Compound; Space group; Functional; Formation energy from the elements [eV per atom]
AlNSc₂; P6₃/mmc, #194; DFT (r2SCAN); -1.26
Ag2SiS3; Cmc21; DFT (PBEsol); -0.39
Co₂Ge₄NiPt; Pm, #6; PET-OMat-S (machine-learned potential); -0.30
Al₈Ga₃InY₄; I4/mmm, #139; DFT (PBEsol); -0.47